Crystal	Case	Theory	Remark	Result
hydroxylated (001) face of monoclinic-phase HfO$_2$ with bridge-bonded OH at an areal density of 7.6 nm⁻²	band of the bend of OH bonded to two Hf (the 2nd highest in wavenumber of 4 such; one mode per cell) at the reacting site after the step O-H* + HfCl4 → O-HfCl3* + HCl, cell area 1.1 nm²	r2SCAN+rVV10	not checked against measurements; the product may have lower forms	surface-normal component of the infrared intensity per cell 0.9 km/mol
Mn_4 cluster on the clean wurtzite ZnO(10$\bar{1}$0) surface	most favorable adsorption geometry found, cluster unreacted with the surface	r2SCAN+rVV10	this method missed its lab check; rests on an intact structure that is metastable against reacting with the surface	energy released per atom on forming the adsorbed cluster from free gas-phase atoms (positive if exothermic) 2.58 eV; energy required to break up into separate 2- and 2-atom clusters on the surface -0.25 eV
amorphous ternary oxide containing indium and gallium in a mole ratio of 2 to 1	In atom (with a share of the trapped electrons; neighbours O at 2.18, 2.24 and 2.31 Å; nearest metal Ga at 3.09 Å; 2.82 Å from the defect) at interstitial H (charge -1; as a hydroxyl; nearest metals Ga at 2.3 Å, In at 2.4 Å, In at 2.5 Å, In at 2.7 Å and In at 2.8 Å)	HSE06 ΔSCF on r2SCAN geometries	not checked against measurements; a learned potential made the glass; it may ionize in a larger cell; metals trap two of the electrons, and in HSE06 such forms are almost never as stable as charge +1; without the cell's charged background, about 0.2 eV higher per unit of positive charge	In 3d core-level shift (CLS) from the mean In binding energy in the pristine film -0.84 eV
4H-SiC	Ge-B pair ($\mathrm{Ge_{Si}}$–$\mathrm{B_{Si}}$), 4H polytype, charge 0, spin 1/2, on the hexagonal site of Si and the hexagonal site of Si, about C1 symmetry, nucleus: Si with 4 C at 1.86 to 1.90 Å, 1.86 Å from the atom with the most spin	r2SCAN on HSE06 geometries	the isotropic part lacks core polarization	²⁹Si isotropic hyperfine coupling constant 27.3 MHz; axial component b of the ²⁹Si hyperfine tensor (A∥ = a + 2b) 0.69 MHz
body-centered cubic W	vacancy-Ni pair ($\mathrm{v_{W}}$–$\mathrm{Ni_{W}}$), at the energy minimum of the migration path	DFT-PBEsol	this method missed its lab check	algebraically smallest eigenvalue of P$_{ij}$, the elastic dipole tensor (positive if the crystal expands) -19.5 eV; P$_2$, elastic dipole tensor eigenvalue with P$_1$ ≤ P$_2$ ≤ P$_3$ (positive for expansion) -19.2 eV; P$_1$ (elastic dipole principal values ordered P$_1$ ≥ P$_2$ ≥ P$_3$, positive for dilatation of the crystal) -19.2 eV
Si$_2$Cl$_6$* dissociation to SiCl$_2$SiCl$_3$* + Cl* on the (10$\bar{1}$2) face of Si-terminated NbSi$_2$ carrying 6.5 CH$_3$ per nm²	surface cell area 1.53 nm²	RPBE//rev-vdW-DF2	the surface itself rearranges; the layer rearranges into a higher form than its reference, and a lower one may exist; may include a further rebuilding of the surface; any barrier to entering the layer is left out; no saddle, and the path may rise further	highest energy on the proposed pathway, relative to the vapour-phase reactant 3.40 eV
clean β-Ga$_2$O$_3$(010) slab	surface Ga atom (bonded to 3 O, and to N of the adsorbate; 0.2 Å below the adsorbate-free surface's top heavy atom; one of 2 alike) beside the adsorbed product of the step Hf(NMe2)4 → Hf(NMe2)3* + NMe2*, surface concentration Γ = 0.73 nm⁻²	r2SCAN ΔSCF on r2SCAN+rVV10 geometries	its lab check passed, but had no case like this; the surface is metastable, as it has a lower form; the product may have lower forms	Ga 2p3/2 chemical shift referenced to the substrate's own Ga 2p3/2 line 0.10 eV; initial-state Ga 2p3/2 chemical shift referenced to the substrate signal 0.33 eV; relaxation contribution to the Ga 2p3/2 chemical shift with respect to the substrate peak -0.23 eV
an O vacancy with 2 N in place of 2 O beside it near the interface of amorphous HfO2 on amorphous InGaZn4O7	0.2 Å into the amorphous HfO2 from interface 1	DFT-HSE06	one site in one model; shallow levels aren't counted; involves a charge at which two N have bonded as N2 or its anion; the defect moves or rebonds away from this site; its depth differs with its charge	q(E$_F$ = E$_{VBM}$), a-InGaZn$_4$O$_7$ 6 e; stable defect charge for the Fermi level at the bottom of the conduction band of amorphous InGaZn$_4$O$_7$ 5 e
polar Pca2₁ ZrO$_2$ containing Sc on 12.5% of cation sites together with compensating O-site vacancies on 3.12% of O sites	(111) layer under equibiaxial strain of 0%, one Zr$_{28}$Sc$_4$O$_{62}$ special quasi-random cell, domain-wall-free switching through Pbcm with oxygen displaced across the cation layers	r2SCAN+rVV10	the polar phase is strongly distorted	saddle-point volume per cation site 33.43 Å^3; computed E$_g$ (at the transition state) 3.58 eV
reaction Ni(CH2CHCH2)(Cp)* → Ni(CH2CHCH)(Cp)* + H* on Ni/Si-terminated NiSi(111) precovered with 5.2 Cl per nm²	surface cell area 1.16 nm²	harmonic transition-state theory on RPBE//rev-vdW-DF2	the layer rearranges into a higher form than its reference, and a lower one may exist; the search may have missed a lower arrangement of the layer; the barrier may be too low, as DFT didn't follow the whole path; any barrier to entering the layer is left out; may be too fast, as any rise to the separated fragments isn't counted	log10 of the reactive sticking probability at 300 °C, assuming no blocking by the layer -19.9
a-InGaZnO$_4$	reaction Ga-O + NH3 → Ga-NH2 + H-O of one molecule with one Ga-O bond, local environment of one typical 1.84 Å bond: 4 O around the attacked Ga, 2 Ga and 1 Zn around the leaving O, whose remaining bonds make 115° and 122° with that bond	transition-state theory on r2SCAN+rVV10	not checked against measurements; a learned potential made the glass; other bonds change too; may be several orders of magnitude too high; the search is unsure in glasses with a metal; the attacked bond doesn't fully break; includes a lasting rearrangement of the glass; no tunnelling or back reaction	decadic logarithm of the rate in s⁻¹, normalised per bond, with the dissolved molecules in equilibrium with 1 bar of gas at 25 °C -28.7
acid hydrolysis of the Si–O bond in the SiO$_2$ cluster model SiF$_3$-OSi(OH)$_3$ by aqueous H$_3$O⁺	explicit solvation +1 H₂O, etchant 1 mol·L⁻¹, associative alternative to the lowest path located	PBE0-D3(BJ)/SMD//B3LYP-D4	this method missed its lab check; with so few waters the barrier may be far off	Δ‡G at 25 °C (greatest increase from the reactants or any preceding local minimum) 105.6 kJ mol⁻¹
zinc-blende BN	B self-interstitial, Cs configuration, almost C2v, q = -1	DFT-r2SCAN	-	B–N bond length at the defect 1.318 Å; net integrated spin magnetization 0 μ_B
amorphous In-Ga-Zn oxide (In:Ga:Zn = 1:4:1)	O atom (bonded to 2 Ga and 1 Zn; 3.61 Å from the defect) at interstitial H (charge -1; as H on metal; nearest metals Ga at 1.6 Å, Ga at 2.1 Å, In at 3.1 Å, Ga at 3.3 Å and Ga at 3.4 Å)	DFT-r2SCAN	such values missed their lab check; a learned potential made the glass; usually not the lowest form at this charge; includes a lasting rearrangement of the glass	NQCC C_Q for ¹⁷O 5.62 MHz; asymmetry η$_Q$ of the quadrupole coupling tensor 0.32
Pb_1 on Ta(110)	-	transition-state theory on RPBE with r2SCAN+rVV10's prefactor	the same calculation in r2SCAN+rVV10 missed its lab check on barriers	rate constant k$_{hop}$(25 °C) per path, easiest direction 9.3e+09 s⁻¹; rate constant k$_{hop}$(100 °C) per path, easiest direction 2.2e+10 s⁻¹
α-Al$_2$O$_3$	La-La pair ($\mathrm{La_{Al}}$–$\mathrm{La_{Al}}$), charge +1, spin 1/2, about C1 symmetry, nucleus: La with 10 O at 2.15 to 3.01 Å, part of the defect, 4.11 Å from the atom with the most spin	PBEsol on HSE06 geometries	-	integrated spin magnetization in the atom's Voronoi volume 0.039 electrons